Calculated properties

* trigonal CaIr2O6 (space group No. 162): HSE06 smallest principal electron effective mass 8.3 m0, conduction-band effective mass along the heaviest axis 10 m0, electron effective mass for density of states calculations 12 m0, electron effective density of states (Nc) at 300 K 1e+21 cm^-3, effective hole mass 3.7 m0, smallest eigenvalue of the hole effective mass tensor 3.1 m0
* ScPt6Zn5 (space group Cmmm): r2SCAN Sc 3d PDOS at EF (states/eV/Sc atom) 0.44, Pt 5d PDOS at EF (states/eV/Pt atom) 0.15, Zn 3d PDOS at EF (states/eV/Zn atom) 0.009
* stillwellite-type barium borophosphate: r2SCAN magnitude of the B quadrupole coupling constant 0.836 MHz, highest B NQR frequency 0.453 MHz, EFG tensor eigenvalue Vzz for P 5.42 ×10²¹ V/m², asymmetry parameter of the electric field gradient at P 0.95
* monoclinic CuPdTe4 (space group No. 10): r2SCAN formation enthalpy -0.17 eV per atom
* LaAg7Al5 (space group Imm2): r2SCAN ρλ along the worst axis 22.1 ×10⁻¹⁶ Ω m²
* hexagonal Ti4RhC2S (space group No. 187): r2SCAN Drude plasma frequency 3.12 eV, square root of the mean-square Fermi velocity 4.25 ×10⁵ m/s, ρ·λ 23.7 ×10⁻¹⁶ Ω m², lowest Drude plasma frequency 1.90 eV, maximum plasma frequency 3.57 eV, product of bulk resistivity and mean free path (ρ0λ) along the optimal axis 18.3 ×10⁻¹⁶ Ω m²
* tetragonal MgTiCu4Al2 (space group No. 123): r2SCAN Ti 3d PDOS at EF (states/eV/Ti atom) 0.96, Cu 3d PDOS at EF (states/eV/Cu atom) 0.066, Al 3p PDOS at EF (states/eV/Al atom) 0.21
* monoclinic YZnF5 (space group No. 15): r2SCAN C46 -9.4 GPa